| Crystal | Space group | Case | Theory | Remark | Result | lab value |
|---|---|---|---|---|---|---|
| La3Si6N11 | #100 | - | DFT-r2SCAN | - | B_0 163 GPa | - |
| Bi3SbTe6 | R-3m | - | r2SCAN+rVV10 | - | heat of formation -0.2 eV atom⁻¹ | - |
| Ba2CaCuV2F14 | #15 | - | Boltzmann equation in r2SCAN+U | - | κ_C/(κ_P + κ_C) at T = 300 K (r2SCAN+U phonon BTE) 38.80 %; mean fractional phonon linewidth ⟨Γ/ω⟩ at T = 300 K from r²SCAN+U 4.5 % | - |
| Tb2ZrSe5 | #62 | - | DFT-HSE06 | 4f levels left out | calculated minimum vertical gap between the valence and conduction bands 1.54 eV | - |
| Ba2S3 | #109 | - | a photodiode's simulation (drift-diffusion, with HSE06's gap and carriers and r2SCAN+rVV10's spectrum) | - | η × f_3dB 0.00 GHz | - |
| PrAl2Si2 | #164 | (10-13) face | r2SCAN+rVV10 | - | surface energy σ 1.1 J/m^2 | - |
| Ti3TaC4 | #221 | - | phonons alone in r2SCAN, at 300 K | - | r2SCAN electron mean free path at 300 K 9.7 nm | - |
| Zr4N5 | #12 | - | r2SCAN, from the optical spectrum | - | intraband plasma energy ħω_p 2.76 eV | - |
| LiLuTeS | R3m | - | DFT-HSE06 | - | calculated energy gap 1.7 eV | - |
| In3PTe3 | Pmn21 | - | r2SCAN+rVV10 | - | calculated energy gap 0.2 eV | - |
| Nb3Al3C | #227 | - | DFT-r2SCAN | - | D_calc 6.02 g/cm3; formation energy with respect to competing phases 34 meV atom⁻¹; E_coh 5.89 eV atom⁻¹; N(E_F) 0.39 per eV per atom | - |
| La6Ir3Sn | P21/m | - | DFT-r2SCAN | - | heat of formation -0.8 eV atom⁻¹ | - |
| Zr4InGe7 | #119 | - | DFT-r2SCAN | - | electrical resistivity due to phonon scattering at 300 K in the direction of highest conductivity (r²SCAN plus any spin-orbit coupling correction) 26.48 μΩ-cm | - |
| strontium orthoplumbate | #55 | - | DFT-r2SCAN | - | ε(0) 14 | - |
| Pd4AuBi | #12 | - | DFT-r2SCAN | with spin-orbit coupling | formation energy with respect to competing phases 32 meV atom⁻¹ | - |
| Ti2V4O9 | #165 | temperature: 300, mass of: Ti, mass: 178.5 | Boltzmann equation in the hybrid HSE06, with Ti's mass set to 178.5 | without scattering by spins | average κ_L at 300 K (HSE06 BTE, one element's mass modified) 9.75 W/(m K); κ_L along the highest-κ_L direction with one element's mass modified (BTE, HSE06, 300 K) 10.04 W/(m K); phonon thermal conductivity κ_ph in the lowest-κ direction at 300 K, from the Boltzmann equation with the HSE06 hybrid functional and a modified mass for one element 9.16 W/(m K); κ_L,max/κ_L,min at 300 K (HSE06 phonon BTE, mass of one element altered) 1.10; mean lattice thermal conductivity κ_l at 300 K from HSE06 Boltzmann transport, with all elements monoisotopic and one assigned a different mass 9.92 W/(m K); HSE06 phonon BTE thermal conductivity in the a direction at 300 K with a modified mass for one atomic species 10.04 W/(m K) | - |
| Zn2GeTe4 | #82 | - | DFT-HSE06 | - | calculated minimum vertical gap between the valence and conduction bands 1.22 eV; D_calc 5.56 g/cm3; formation energy with respect to competing phases 23 meV atom⁻¹ | - |
| BeSnP2 | #122 | - | r2SCAN+rVV10 | - | calculated energy gap 1.2 eV | - |
| Sc2OSe2 | #62 | - | DFT-HSE06 | - | calculated minimum vertical gap between the valence and conduction bands 2.11 eV; calculated energy gap including spin-orbit interaction 2.04 eV | - |
| tin sesquioxide | #14 | - | GLLB-SC | - | calculated minimum direct gap minus fundamental gap from GLLB-SC 0.02 eV | - |
| C11b FeAl2 | - | non-spin-polarized | DFT-r2SCAN | - | heat of formation -0.3 eV atom⁻¹ | FeAl2 (P-1): formation enthalpy -81.46 kJ/mol (298 K) |
| TiSiO4 | Cmmm | - | Boltzmann equation in r2SCAN | - | wave-like tunneling fraction of the lattice thermal conductivity at 300 K from the Boltzmann transport equation with r2SCAN 1.99 %; κ_ph anisotropy (most conductive over least conductive direction) at T = 300 K in r2SCAN 1.75; r2SCAN phonon thermal conductivity κ_ph in the direction of poorest heat conduction at 300 K 19.89 W/(m K); mean relative phonon linewidth at 300 K (r2SCAN) 1.9 %; orientation-averaged phonon thermal conductivity at 300 K from r²SCAN Boltzmann transport calculations 25.44 W/(m K) | - |
| trititanium pentoxide | #12 | - | DFT-r2SCAN | - | maximum local magnetic moment 0.23 Bohr magnetons; net magnetization 0.00 T; absolute DOS spin polarization at E_F 0.00 %; min(E_non-FM) − E_FM -4 meV per magnetic atom | - |
| Ba2VCl6 | #14 | - | DFT-r2SCAN | - | volume 28 Å³ per atom | - |